DFT results

We ran DFT-HSE06 on the (101) face of Sc$_{5}$Cu$_{4}$Al (P4/mmm, #123) (thickness t = 12.6 Å) and found that its calculated band gap is 0.00 eV.
When the (10-10) surface of HfTaN2 (P-3m1) (7.7 Å film) is calculated with DFT-PBEsol, the calculated band gap is 0.00 eV.
We ran HSE06+D3(BJ) on a 2D slab of RhPoAt (C2/m, #12) (1 monolayer) and found that its calculated band gap is 1.28 eV.
When NbVMoSi (Ama2, #40) is calculated with DFT-HSE06, the calculated band gap is 0.00 eV.
When the (001) face of Sr$_{3}$AgIn (Cmcm, #63) (thickness t = 8.5 Å) is calculated with r2SCAN+D3(BJ)-ATM, the calculated band gap is 0.00 eV.
We ran HSE12s on Ba$_{2}$IrAuGe (P4/nmm, #129) and found that its calculated band gap is 0.00 eV.
When YMoO$_{4}$ (I4$_{1}$/amd, #141) is calculated with DFT-HSE06 (remark: doubtful), the calculated band gap is 1.35 eV.
When the (10$\bar{1}$0) face of Y$_{3}$PtGa$_{3}$Sn$_{2}$ (P$\bar{6}$2m, #189) (thickness t = 6.3 Å) is calculated with DFT-HSE06, the calculated band gap is 0.00 eV.